Simulation summary

DFT-r2SCAN predicts that Y2Rh3Ga [R-3m] has a rigidity modulus of 52 GPa and a modulus of elasticity of 139 GPa. DFT-r2SCAN gives Pd4SnAs [P2_1/m, No. 11] a total magnetic moment per atom of 0.0 Bohr magnetons per atom.